The (101) surface plane of AlPO4 (I41, tetragonal) was studied in r2SCAN, where its surface energy equals 0.2 J/m2.
Within r2SCAN+rVV10, the (10-14) surface plane of HgReCl6 (R3, rhombohedral) (remark: may be polar) is found to have a surface energy of 0.3 J/m2.
Within r2SCAN, the (12-30) surface of Pr3Lu3CrSbTe (P-6) is found to have a surface energy of 0.9 J/m2.
The (331) surface plane of Zn4SnGe4As6Te (F-43m, cubic) was studied in r2SCAN, where its surface energy equals 0.7 J/m2.
Within r2SCAN, the (100) surface plane of V3CoNi2Si3 (P21/c, monoclinic) is found to have a surface energy of 2.6 J/m2.
The (101) surface of Sr2Th4H13 (Pmmm) was studied in r2SCAN, where its surface energy equals 0.9 J/m2.
The (11-20) surface plane of GdBrCl (R3m, rhombohedral) was studied in r2SCAN+rVV10, where its surface energy equals 0.7 J/m2.
The (10-11) surface of Zr3TaOs3Si2 (P-62m) was studied in r2SCAN, where its surface energy equals 2.6 J/m2.
Within r2SCAN, the (131) surface plane of Mn2RhPd2 (Cmmm, orthorhombic) is found to have a surface energy of 1.9 J/m2.
Within r2SCAN, the (11-21) surface plane of NaAgF2 (P63/mmc, hexagonal) is found to have a surface energy of 0.6 J/m2.
Within r2SCAN+rVV10, the (0001) surface plane of Sb2Te3 (P-3m1, trigonal) is found to have a surface energy of 0.1 J/m2.
The (001) surface plane of SrLa5Ni2N6 (P4/mmm, tetragonal) was studied in r2SCAN, where its surface energy equals 0.7 J/m2.
Within r2SCAN+rVV10, the (010) surface of H6B8O15 (Aem2) is found to have a surface energy of 0.5 J/m2.
Within r2SCAN, the (210) surface plane of GeTc2O6 (Pbcn, orthorhombic) is found to have a surface energy of 1.5 J/m2.
The (111) surface plane of Tb4CoCd (F-43m, cubic) (nonmagnetic calculation) was studied in r2SCAN, where its surface energy equals 1.1 J/m2.
Within r2SCAN, the (10-17) surface of MnCr2VTe6 (R-3) is found to have a surface energy of 0.5 J/m2.